- LiMnS5Sm2 in Cmc21, orthorhombic: r2SCAN meta-GGA electron effective mass 0.70 m_e
- B2H14N2Ra in Pnc2, orthorhombic: r²SCAN+rVV10 electron effective mass 0.60 m_e
- LiClO4·3H2O in P63mc: r²SCAN+rVV10 electron effective mass 0.59 m_e
- La2Te6Tl3U in C2/m, monoclinic: r²SCAN+rVV10 electron effective mass 0.81 m_e
- BOS in P1, triclinic: r²SCAN+rVV10 electron effective mass 0.41 m_e
- LaPmO2Br2 in P4mm: r²SCAN+rVV10 electron effective mass 0.78 m_e
- AgFrO in I4/mmm, tetragonal: r²SCAN+rVV10 electron effective mass 0.44 m_e
- RbTlSe in P3m1: r²SCAN+rVV10 electron effective mass 0.38 m_e
- AlKS2 in C2/c, monoclinic: r²SCAN+rVV10 electron effective mass 0.35 m_e
- PdCrF6 in R-3: r²SCAN+U electron effective mass 6.10 m_e
- neltnerite (CaMn6O12Si): r²SCAN+U electron effective mass 3.00 m_e
- cobalt metastannate (CoSnO3) in R3c, rhombohedral: r²SCAN+U electron effective mass 0.29 m_e
- NiNbO4 in P2/c: r²SCAN+U electron effective mass 0.84 m_e
- Br6Cl2Na6Ni in Fm-3m, cubic: r²SCAN+U+rVV10 electron effective mass 5.50 m_e
- BaBiO6SrY in P222, orthorhombic: r2SCAN meta-GGA electron effective mass 0.59 m_e
- Ca2SiO3(OH)2 in Pbca: r2SCAN meta-GGA electron effective mass 0.49 m_e
- Ba2Bi2Sr in Cmc21, orthorhombic: r²SCAN+rVV10 electron effective mass 0.37 m_e
- orthopyroxene MgMnO6Si2: r²SCAN+U electron effective mass 0.47 m_e
- Br6CdRb2Tl2 in C2/m, monoclinic: r²SCAN+rVV10 electron effective mass 0.70 m_e
- ordered Hg0.5Zn0.5Se in R3m, rhombohedral: r²SCAN+rVV10 electron effective mass 0.04 m_e
- Ba2TiS4 in P21/m: r²SCAN+rVV10 electron effective mass 1.90 m_e
- HN6P3Sr in P21/c, monoclinic: r2SCAN meta-GGA electron effective mass 1.10 m_e
- AlH8Na2Pu in P2/m, monoclinic: r2SCAN meta-GGA electron effective mass 0.88 m_e
- SnGeSiO6 in P312: r2SCAN meta-GGA electron effective mass 0.29 m_e